DFT results

## C2N2S3 (space group Pnma), at 8 GPa
HSE06+D3 results
calculated E_gap: 3.23 eV